First-principles data

Q: What does r2SCAN meta-GGA give for BaAgInF6 (P312)?
A: The field gradient Vzz (In) is 1.13 ×10²¹ V/m², the field gradient's asymmetry (In) is 0.00, the quadrupole coupling size (In) is 21.1 MHz, the highest NQR line (In) is 3.52 MHz, the field gradient Vzz (F) is 6.38 ×10²¹ V/m² and the field gradient's asymmetry (F) is 0.68.

Q: What does r²SCAN+rVV10 give for Na2C6O6S2Cl4·2H2O (P21/c)?
A: The energy above hull is 229 meV/atom, the cohesive energy is 4.44 eV/atom and the density is 2.25 g/cm³.

Q: What does r2SCAN meta-GGA give for CaCuAl2 (Cmcm)?
A: The colour CIELAB (L*) is 79, the colour CIELAB (a*) is -1, the colour CIELAB (b*) is -1 and the colour CIELAB (C*) is 2.

Task: estimate the r2SCAN meta-GGA result for Hf2MoSb (P4/mmm).
Answer: unscreened plasma energy of free electrons 4.46 eV, least unscreened plasma energy over polarisations 3.92 eV, lowest plasmon 14.14 eV, sunlight absorbed by an opaque piece 47 %, daylight through a 10 nm film 20 % and width of hyperbolic range 0.00 eV

Task: estimate the r2SCAN meta-GGA result for CsAs3O8 (C2/c).
Answer: shear modulus 29.7 GPa, Young's modulus 77.6 GPa, Poisson ratio 0.31, density 4.56 g/cm³, hydrostatic bulk modulus 65.5 GPa and universal anisotropy index 1.1

Q: What does r²SCAN+rVV10 give for Sn3Se4 (R-3m)?
A: The resistivity times mean free path along worst axis is 69.7 ×10⁻¹⁶ Ω m².

Q: What does r²SCAN with spin–orbit coupling give for ruthenium tetracarbonyl (RuC4O4) (Ibam)?
A: The valence spin splitting is 0.00 meV, the valence spin splitting coefficient α is 0.00 eV Å, the conduction spin splitting is 0.00 meV and the conduction spin splitting coefficient α is 0.00 eV Å.

Q: What does r2SCAN meta-GGA give for NaC4N3 (P-1)?
A: The electron density of states mass is 9.2 m_e, the effective density of conduction states at 300 K is 7e+20 per cm³, the distance to the next conduction band is 0.01 eV, the hole mass is 7.6 m_e, the hole density of states mass is 6.8 m_e and the effective density of valence states at 300 K is 4.4e+20 per cm³.

Task: estimate the r2SCAN meta-GGA result for L12 ScAl3 (Pm-3m).
Answer: electrons per atom (filled shells, Sc 3d) 2.2, band centre from the Fermi level (filled shells, Sc 3d) -2.13 eV, electrons per atom (filled shells, Al 3p) 2.2 and band centre from the Fermi level (filled shells, Al 3p) -3.65 eV

Task: estimate the r2SCAN meta-GGA result for YZr7 (Fm-3m).
Answer: theoretical band gap 0.00 eV

Task: estimate the r2SCAN meta-GGA result for La3Au2Si4 (C2/m).
Answer: shear modulus 57.0 GPa, Young's modulus 143 GPa, Poisson ratio 0.25, density 7.45 g/cm³, hydrostatic bulk modulus 93.1 GPa and universal anisotropy index 0.15

Q: What does r2SCAN meta-GGA give for Ca2IrPtZn (Imm2)?
A: The interband ε2 (0.5 eV) is 23, the interband ε2 (0.75 eV) is 26, the interband ε2 (1 eV) is 18, the interband ε2 (1.25 eV) is 15, the interband ε2 (1.5 eV) is 17 and the interband ε2 (2 eV) is 14.